DFT results

| Compound | Space group | System | Theory | Work function Φ [eV] |
|---|---|---|---|---|
| Er2 In1 Pd2 | P4/mbm | (110) surface plane, top layer Er, then 2 In | DFT-r2SCAN | 3.53 |